Calculated properties

Task: estimate the rigid-ion Morse (force field) result for Mg2ZnO3 (P-3m1) (+1.6% uniaxial strain along [0001], other dimensions held).
Answer: energy relative to the unstrained cell 2.381 meV/atom and uniaxial stress, positive in tension 5.054 GPa